DFT results

We ran TASK on r2SCAN geometries on zinc-blende SiC (3C, F-43m) containing 4.5×10²⁰ Te atoms/cm³ in place of 0.926% of the C atoms (non-SOC calculation, ordered array of neutral impurities, host at its undoped r2SCAN lattice constants) (remark: not checked against measurements) and found that its Fermi level position above the conduction band edge of the undoped host in the rigid-band approximation (RBA) at the same electron count is 0.501 eV and its g(E_F) of the undoped host in the rigid-band model at equal electron concentration is 2.9e+21 per eV per cm³.

We ran HSE06 on r2SCAN geometries on the F-43m SiGe host with phosphorus incorporated at 3.12% of the silicon lattice positions (7.3×10²⁰ cm⁻³) (neutral dopants arranged periodically in an ordered alloy, fixed undoped r2SCAN cell, without spin-orbit interaction) (remark: not checked against measurements) and found that its penetration of the Fermi level into the conduction band is 0.223 eV.

When GaN (P63mc) with Si on 2.78% of the Ga sites (1.2×10²¹ cm⁻³) (periodic array of neutral dopants, at the undoped r2SCAN lattice, no spin-orbit coupling) is calculated with HSE06 on r2SCAN geometries (remark: not checked against measurements), the penetration of the Fermi level into the conduction band is 1.350 eV.

When bulk ZnO (P63mc) in which hydrogen occupies 6.25% of the oxygen positions (impurity density 2.6×10²¹ cm⁻³) (without spin-orbit coupling, r2SCAN cell size and shape kept as before doping, periodically spaced neutral dopants, local point group 3m) is calculated with DFT-r2SCAN (remark: not checked against measurements; another form is close in energy, and other methods may prefer it; the Fermi level is uncertain), the penetration of the Fermi level into the conduction band is 1.122 eV.

When Si3Ge (P-4m2) with Sb on 2.08% of the Si sites (7.5×10²⁰ cm⁻³) (ordered alloy, periodic array of neutral dopants, site beside 2 Si and 2 Ge, at the undoped r2SCAN lattice, site symmetry mm2, no spin-orbit coupling) is calculated with TASK on r2SCAN geometries (remark: not checked against measurements; another form is close in energy, and other methods may prefer it), the Fermi level position above the conduction band edge of the undoped host in the rigid-band approximation (RBA) at the same electron count is 0.456 eV and the g(E_F) of the undoped host in the rigid-band model at equal electron concentration is 4e+21 per eV per cm³.

When bulk GaN (P63mc) in which germanium occupies 2.78% of the gallium positions (impurity density 1.2×10²¹ cm⁻³) (non-SOC calculation, ordered array of neutral impurities, host at its undoped r2SCAN lattice constants) is calculated with LAK on r2SCAN geometries (remark: not checked against measurements), the penetration of the Fermi level into the conduction band is 1.293 eV.

We ran LAK on r2SCAN geometries on β-Ga2O3 (space group C2/m) doped with 1.6×10²¹ cm⁻³ H (2.78% substitution on the O sublattice) (neutral dopants periodically arranged on C_s sites adjoining 3 Ga (including 1 tetrahedral), undoped lattice constants from r2SCAN, SOC omitted) (remark: not checked against measurements; another form is close in energy, and other methods may prefer it) and found that its Fermi level position above the conduction band edge of the undoped host in the rigid-band approximation (RBA) at the same electron count is 1.339 eV and its g(E_F) of the undoped host in the rigid-band model at equal electron concentration is 2.3e+21 per eV per cm³.

We ran LAK on r2SCAN geometries on the F-43m SiGe host with phosphorus incorporated at 3.12% of the germanium lattice positions (7.3×10²⁰ cm⁻³) (neutral dopants arranged periodically in an ordered alloy, fixed undoped r2SCAN cell, without spin-orbit interaction) (remark: not checked against measurements) and found that its ε_F − ε_c for the undoped host with a jellium background at matched electron concentration is 0.226 eV.